Simulation summary

## rhombohedral BaSrZnAl (space group R3m), K at the Sr position, 1-in-7 replacement
r2SCAN results
electronic density of states near the Fermi level (within about 0.4 eV): 0.890 states/eV per atom

## Nb3Ag2 (space group I4/mmm), (110) surface, 9.5 Å film
PBEsol results
γ_surf: 1.9 J/m2